Simulation summary

Compound, Space group, Theory, Result
platinum nickel germanide (Pt2NiGe), "Fmmm, #69", PET-OMat-S (machine-learned potential), formation energy -0.32 eV/atom
intermetallic Lu3ScIn4, "I4/mmm, #139", GGA-PBEsol, volume 23.3 Å³/atom